First-principles data

Q: What does HSE06 with spin-orbit coupling where it matters, at 300 K give for 3R β-indium(III) selenide (carriers: both)?
A: The density-of-states mass of the electrons in HSE06 is 0.45 mₑ and the density-of-states mass of the holes in HSE06 is 3.22 mₑ.

Task: estimate the HSE06 with spin-orbit coupling where it matters, at 300 K result for KYTe<sub>2</sub> (space group R-3m).
Answer: density-of-states mass of the electrons in HSE06 1.39 mₑ

Q: What does HSE06 with spin-orbit coupling where it matters, at 300 K give for zinc hexafluorogermanate (space group Fm-3m)?
A: The density-of-states mass of the electrons in HSE06 is 0.45 mₑ.

Task: estimate the HSE06 with spin-orbit coupling where it matters, at 300 K result for Hg<sub>3</sub>V<sub>2</sub>O<sub>6</sub> (space group P-1) (carriers: electrons).
Answer: density-of-states mass of the electrons in HSE06 0.88 mₑ

Task: estimate the DFT-HSE06 result for half-Heusler LiMgSb.
Answer: density-of-states mass of the electrons in HSE06 0.65 mₑ, complexity factor of the electrons in HSE06 3.2, electron mass in HSE06, in the lightest direction 0.30 mₑ, electron mass in HSE06, in the heaviest direction 0.30 mₑ, least vertical distance from the electrons' band to the next, near its edge, in HSE06 0.95 eV and assured complexity factor of the electrons in HSE06 3.2

Task: estimate the HSE06 with spin-orbit coupling where it matters, at 300 K result for RuBeSi (space group I4mm).
Answer: density-of-states mass of the electrons in HSE06 1.40 mₑ

Q: What does HSE06 with spin-orbit coupling where it matters, at 300 K give for RuSiSe (space group Pmn2<sub>1</sub>)?
A: The density-of-states mass of the electrons in HSE06 is 0.92 mₑ.

Q: What does HSE06 with spin-orbit coupling where it matters, at 300 K give for Cd<sub>2</sub>GaF<sub>7</sub> (space group C2/m)?
A: The density-of-states mass of the electrons in HSE06 is 0.46 mₑ.

Task: estimate the HSE06 with spin-orbit coupling where it matters, at 300 K result for HgSiF6 (space group Fm-3m).
Answer: density-of-states mass of the electrons in HSE06 0.59 mₑ

Q: What does HSE06 with spin-orbit coupling where it matters, at 300 K give for ScGeTe<sub>3</sub> (space group R-3) (carriers: electrons)?
A: The density-of-states mass of the electrons in HSE06 is 2.94 mₑ.

Task: estimate the DFT-HSE06 result for bismuth sulfide (space group P2<sub>1</sub>/m).
Answer: density-of-states mass of the electrons in HSE06 0.88 mₑ, complexity factor of the electrons in HSE06 3.6, electron mass in HSE06, in the lightest direction 0.20 mₑ, electron mass in HSE06, in the heaviest direction 3.80 mₑ, least vertical distance from the electrons' band to the next, near its edge, in HSE06 0.30 eV and assured complexity factor of the electrons in HSE06 3.6

Task: estimate the HSE06 with spin-orbit coupling where it matters, at 300 K result for Sc<sub>2</sub>Al<sub>4</sub>C<sub>3</sub>O<sub>3</sub> (space group P-6m2).
Answer: density-of-states mass of the electrons in HSE06 1.54 mₑ